DFT results

stishovite (silicon dioxide), (110) face, 15.0 Å film | DFT-r2SCAN (remark: doubtful: it includes the strain energy of another functional's geometry) | surface energy 1.45 J/m² [experiment: SiO2 (phase not stated): mean surface energy = 0.307 J/m² (silica)]